Computed values

* Al_Zn-H complex near the a-HfO2/a-InGaZn4O7 interface, 0.1 Å into the amorphous InGaZn4O7 from interface 1: r2SCAN (remark: one site in one model; binding against interstitial H probably comes from the glass's unlike sites, not an attraction; not checked against measurements) hydrogen binding energy with respect to interstitial H 5.8 Å into amorphous InGaZn4O7 (positive = bound), Fermi level in the middle of the amorphous InGaZn4O7 band gap 0.48 eV